DFT results

Compound  Space group  Case  Theory  Remark  Result
ordered Hf0.25Zr0.75SeH2  R3m  -  WC  -  ΔEf -1.0 eV atom⁻¹
cesium rhenium chloride CsReCl6  R-3  (11-20) surface plane, film 4.7 angstroms in thickness  DFT (LDA)  doubtful: it includes the strain energy of another functional's geometry  γ_surf 0.1 J m⁻²
Pt4NiAl4Co intermetallic  Amm2  -  DFT-PBEsol  -  total magnetic moment per atom 0.0 μB per atom
MgZr4Cu intermetallic  P4/mmm  (101) surface plane, film 12.1 angstroms in thickness  r²SCAN+D3(BJ)+SOC  -  γ_surf 2.1 J m⁻²